First-principles data

When a N interstitial in cubic MgSe4Zn3 [P-43m, no. 215] (atomically ordered alloy) is calculated with DFT-r2SCAN, the Q_Bader(N), q = +1 is -1.13 e, the Q_Bader(N), q = 0 is -1.13 e and the Q_Bader(N), q = -1 is -1.43 e.

When an O atom (bonded to 2 In, 1 Ga and 1 Zn; 3.38 Å from the defect) at an O vacancy holding one H (charge -1; as H on metal; the missing O was bonded to 1 In, 1 Ga and 1 Zn; nearest metals Ga at 1.5 Å, In at 1.8 Å, Zn at 2.1 Å, In at 3.6 Å and In at 3.6 Å) in amorphous In-Ga-Zn oxide (In:Ga:Zn = 2:1:1) is calculated with LAK on r2SCAN geometries (remark: such values missed their lab check; a learned potential made the glass; it may ionize in a larger cell; metals trap two of the electrons, and in HSE06 such forms are almost never as stable as charge +1), the oxygen-17 quadrupolar coupling C_Q is 1.20 MHz.

We ran LAK on r2SCAN geometries on an In atom (neighbours O at 2.12, 2.12, 2.15, 2.16 and 2.23 Å; nearest metal Zn at 3.19 Å; 3.91 Å from the defect) at an O vacancy with one H 3.8 Å away (charge 0; as H on metal; the missing O was bonded to 1 In and 2 Zn; the metals nearest to the vacant site are Zn at 1.8 Å, In at 1.9 Å, Zn at 2.1 Å, Zn at 2.5 Å and Zn at 3.2 Å) in amorphous InGaZnO4 of low density (5.24 g/cm³) (remark: not checked against measurements; a learned potential made the glass; the isotropic part lacks core polarization; this form is never the stable one in HSE06) and found that its ¹¹⁵In Fermi contact hyperfine coupling is 56.4 MHz, its weakest principal hyperfine coupling to the indium-115 nucleus is 54.4 MHz, its ¹¹⁵In hyperfine interaction along the principal axis of second-strongest coupling is 54.6 MHz and its ¹¹⁵In HFCC (largest-magnitude principal component) is 60.1 MHz.

We ran PBEsol on r2SCAN+rVV10 geometries on CaTiO3 (perovskite, 8 f.u. cell, 2 Nd in place of Ca, 2 Al in place of Ti) (one quasirandom cell at its zero-stress lattice parameters, Pm space group, pseudocubic axes ordered a ≤ b ≤ c) (remark: not checked against measurements) and found that its mean O Born charge Z* parallel to a is -2.89 e, its average Born effective charge of O along the b axis is -2.85 e and its Born effective charge along c averaged over all O ions is -2.87 e.

We ran DD-PBE0 on HSE06 geometries on a defect pair of Ge incorporated on the La sublattice and an O self-interstitial in hexagonal lanthanum oxide [P-3m1, no. 164] (+2 charge state, S = 1/2, symmetry close to C1) and found that its combined contribution of all germanium atoms to the net spin magnetisation is 0.00 electrons, its combined contribution of all lanthanum atoms to the net spin magnetisation is 0.01 electrons and its combined contribution of all oxygen atoms to the net spin magnetisation is 1.00 electrons.

We ran DFT-r2SCAN on vanadium (V, which isn't a vacancy) on Si's site next to a vacancy of Si in 4H-SiC [P63mc] (in its lowest form at each charge) (remark: the spin is unsure; not checked against measurements) and found that its relaxation volume ΔV_rel of the -2 charge state, Fermi energy at the valence band edge is 4.6 Å^3, its relaxation volume of the defect with charge -2, electron chemical potential at the CBM is 3.9 Å^3, its slope of defect formation energy vs. (001) biaxial tensile strain, charge state -2, Fermi level at VBM is -136 meV/%, its strain derivative of the defect formation energy for uniaxial stress along [100] (tensile strain positive), charge state -2, EF at the VBM, minimum over defect orientations is -76 meV/% and its max. dE_f/dε over orientations (uniaxial stress ∥ [100], tensile ε > 0, q = -2, EF = E_VBM) is -36 meV/%.

When amorphous LaAlO3 with one added Rh atom (total charge +3, EF halfway between the band edges, sample mean over cells with the metal at each cell's lowest-energy site) is calculated with DD-PBE0 on r2SCAN geometries (remark: not checked against measurements; a learned potential made the glass), the solution energy referenced to the isolated Rh atom is -1.68 eV.

When NbSi2 [P6222] (C40 structure, in tension along [0001], other stresses relaxed) is calculated with RPBE, the tensile stress (true) at 15% extension is 31.6 GPa.

We ran DFT-r2SCAN on the 13 O atoms (those within 4 Å of the defect) at an O vacancy (charge 0; the missing O was bonded to 1 In, 1 Ga and 2 Zn; nearest metals Zn at 1.8 Å, In at 1.9 Å, Zn at 1.9 Å, Ga at 2.5 Å and Zn at 3.4 Å) in amorphous In-Ga-Zn oxide (In:Ga:Zn = 1:1:2) (remark: not checked against measurements; a learned potential made the glass) and found that its average O 1s XPS binding-energy shift (initial-state approximation, referenced to the same atoms without the defect) is 0.01 eV.

When the aqueous oxidation of the Al-N bond of Al(OH)2(H2O)-NH2 (a cluster model of AlN) by Br2 (3 further explicit waters, etchant at 1 mol/L, multistep oxidation) is calculated with ωB97M-V/SMD//B3LYP-D4 (remark: this method missed its lab check; includes the metal's uptake of water; the metal may hold too few waters), the electronic energy change on forming the reactant complex from the isolated reactants is -51.9 kJ/mol, the ΔE‡_el (separated reactants → TS1, N-Br bond formation) is 35.1 kJ/mol, the electronic energy of the first intermediate relative to the separated reactants (with the bond whole and no new group other than water on the metal) is -50.2 kJ/mol, the electronic energy of the second intermediate relative to the separated reactants (with the bond whole and no new group other than water on the metal after the oxidant has split) is -72.2 kJ/mol and the E_elec(PC) rel. to isolated reactants is -62.2 kJ/mol.

When an In atom (bonded to 5 O; 2.31 Å from the defect) at an O vacancy (charge +2; the missing O was bonded to 2 In and 1 Ga; nearest metals In at 2.3 Å, Ga at 2.7 Å, In at 2.8 Å, Ga at 3.1 Å and Ga at 3.3 Å) in amorphous oxide with a metal composition of In:Ga:Zn = 1:4:1 is calculated with HSE06 on r2SCAN geometries (remark: such values missed their lab check, which had only other elements; a learned potential made the glass), the ¹¹⁵In quadrupole coupling C_Q (eQV_zz/h) is -259 MHz.

We ran RPBE on P diffusing along the Rh(111)/TiN(111) CSL interface (N termination) (surface cell ratio 16:13, misorientation 13.9°, ε1 = -0.4% and ε2 = -0.4% in TiN) (remark: the same calculation in r2SCAN missed its lab check; an idealized interface) and found that its Q ∥ [-101] (incl. any defect formation) is 1.19 eV, its Q ∥ [1-21] (incl. any defect formation) is 1.19 eV, its activation energy difference relative to bulk diffusion, along the easiest direction is -0.71 eV and its activation energy of the triple product sδD_gb minus that of bulk diffusion (easiest direction) is -1.83 eV.

When a polar-face SiO2/4H-SiC structure with one C atom near the interface replaced by N (1.5 Å deep in 4H-SiC from interface 1, SiO2 on the (0001) Si face, 4-fold Si-coordinated site) is calculated with TASK (remark: one site in one model; the same calculation in HSE06 missed its lab check), the position of the +1/0 charge transition level relative to the valence-band maximum of 4H-SiC is 2.86 eV.

When the removal of one surface atom as ZrCl3(g) on initially clean ZrN(100) after adsorption of 14.3 Cl atoms per nm² (cell area 0.84 nm²) is calculated with r2SCAN+rVV10 (remark: not checked against measurements; a rebuilt layer, which a real surface needn't reach; an upper bound; its electronic state is in doubt; the slab may be too thin; this coverage is unstable against its neighbours, or a lower structure was missed), the removal energy at the easiest site found, with any ligands taken from the surface is 2.78 eV.

When O at an interstitial site near the interface between (0001)-oriented 4H-SiC and its Al2O3 overlayer (0.4 Å into the amorphous Al2O3 from interface 2, the C face, (000-1), of 4H-SiC against Al2O3, bonded to 3 Si at charge +2, bonded to 2 Al + 1 C at charge -2) is calculated with TASK (remark: one site in one model; shallow levels aren't counted; includes a wider rearrangement of the stack; the defect moves or rebonds away from this site; its depth differs with its charge), the favoured charge state with the Fermi energy at the 4H-SiC VBM is 2 e and the stable charge state at the CBM of 4H-SiC is -2 e.

We ran DFT-HSE06 on a defect pair of C incorporated on the O sublattice and Si incorporated on the Hf sublattice in ferroelectric orthorhombic hafnium oxide (charge +1, spin 1/2, on the O site with 4 Hf at a mean 2.18 Å, about C1 symmetry, nucleus: Si with 3 O at 1.66 to 1.68 Å and 1 C at 1.85 Å, part of the defect, 1.85 Å from the atom with the most spin) (remark: the electron may be partly the host's own) and found that its N↑ − N↓ in the atom's Voronoi cell is 0.022 electrons, its Ns↑ − Ns↓ in the atom's PAW sphere is -0.004 electrons, its PAW-sphere p spin population of the atom is 0.001 electrons and its Nd↑ − Nd↓ in the atom's PAW sphere is 0.008 electrons.